We ran PBEsol ΔSCF on r2SCAN+rVV10 geometries on a W atom (in a molecule with no bond to the surface; bonded to 6 Cl) of intact adsorbed WCl6 on SiO2 (amorphous, 4.1 surface OH per nm²) (adsorbed at a surface density of 0.69 × 10¹⁴ per cm²) (remark: not checked against measurements; one small patch, and a learned potential made the glass; the surface is metastable, as it has a lower form; less sure, as electrons probably drifted into a level that the hole pulls down; less sure for a transition metal in a compound) and found that its W 4f7/2 XPS peak shift in binding energy, referenced to W with 6 bonded Cl neighbours in WCl6 vapour is -0.63 eV.